We ran rev-vdW-DF2 on HCHO on Rh(100) and found that its d_min(C–Rh), adsorbate C to surface Rh is 2.10 Å, its d_min(H–Rh), adsorbate H to surface Rh is 1.86 Å, its d_min(O–Rh), adsorbate O to surface Rh is 2.11 Å, its longest C-H bond length in the adsorbate is 1.18 Å and its C-O bond length of the adsorbed species is 1.38 Å.